hybrid DFT (HSE06) gives LaZn2InGe (space group Imm2) (remark: doubtful: it includes the strain energy of another functional's geometry) an energy of formation of -0.47 eV/atom. MACE-MPA-0 (machine-learned potential) predicts that SrFe2SiP (space group I4mm) has an energy of formation of -0.59 eV/atom. DFT (PBEsol) gives HfWSi (space group Ima2) an energy of formation of -0.48 eV/atom. r2SCAN+D3(BJ) gives La2CuAuZn4Ge2 (space group Amm2) an energy of formation of -0.57 eV/atom. Experimentally, Sb2Te3 (rhombohedral, R-3m) has a formation enthalpy of -56.5 kJ/mol, or -0.117 eV/atom (298 K). DFT-LDA gives Sb2Te3 (space group Fdd2) (remark: doubtful: it includes the strain energy of another functional's geometry) an energy of formation of 0.01 eV/atom. DFT (PBEsol) predicts that MoAlSb (space group I4mm) has an energy of formation of -0.18 eV/atom. DFT-LDA predicts that GaZn2SbSO5 (space group P1) (remark: doubtful: it includes the strain energy of another functional's geometry) has an energy of formation of -1.55 eV/atom. r2SCAN+D3(BJ) predicts that Ge3Ga3Sb3SeS2 (space group P31m) has an energy of formation of -0.29 eV/atom.